First-principles data

| crystal | case | method | remark | average length of the stretching bonds [Å] |
|---|---|---|---|---|
| α-quartz SiO2(10-10) with 7.6 vicinal silanols per nm² | band of the antisymmetric Si-O stretch of O bonded to two Si (one mode per cell) at the reacting site after the step O-H* + SiMe3(NMe2) → O-SiMe3* + HNMe2, 1.3 nm² cell | GGA-PBEsol | the product may have lower forms | 1.656 |